Calculated properties

Q: What does PBEsol give for CoFe (Cmmm)?
A: The net moment is 2.13 μB/atom.
In experiments on CoFe (ordered CsCl type, Pm-3m), the saturation moment per atom is 2.5 μB (298 K, atomically ordered, approximate value).

Q: What does r2SCAN give for a (110)-oriented film of MoNiSi (approximately 10 Å thick, indexed in the unit cell of the ordered structure)?
A: The net moment is 0.39 μB/atom.

Q: What does LDA give for the (100) surface of SmPd2Ga2 (I4/mmm) (4.1 Å film)?
A: The net moment is 1.19 μB/atom.

Task: estimate the PBE result for VTaO4(010) (#65) (film thickness 10.1 Å).
Answer: net moment 0.33 μB/atom

Task: estimate the rSCAN result for wurtzite-stannite Cu2MnGeS4.
Answer: net moment 0.62 μB/atom

Task: estimate the LDA result for alpha-Co(0001) (#194) (film thickness 7.9 Å).
Answer: net moment 1.62 μB/atom

Q: What does PBEsol give for L10 NiPd?
A: The net moment is 0.54 μB/atom.

Q: What does PBE give for the (111) surface of Fe3Ge (Pm-3m) (8.3 Å film)?
A: The net moment is 1.66 μB/atom.

Q: What does RPBE give for L11 NiCu(11-20) (film thickness 8.6 Å) (remark: doubtful)?
A: The net moment is 0.20 μB/atom.

Task: estimate the PBE result for a (001) film of CoSi (about 9 Å thick, with Fe for the outermost Co).
Answer: net moment 0.15 μB/atom

Q: What does WC give for SrCaTiMnO6 (#47)?
A: The net moment is 0.30 μB/atom.

Task: estimate the PBEsol result for a (110) film of AuCu (about 10 Å thick, with Ti for the outermost Au).
Answer: net moment 0.00 μB/atom